Computed values

| Compound | Symmetry | Case | Theory | Remark | top zone-centre optical mode [1/cm] |
|---|---|---|---|---|---|
| Mg2Hg3Zn3S8 | P3m1 | - | PET-OMAD-S (machine-learned potential) | without LO-TO splitting | 395 |
| InAlO$_{3}$ | P6$_{3}$/mmc | (10$\bar{1}$0) plane strained biaxially by -1% | PBE | without LO-TO splitting | 759 |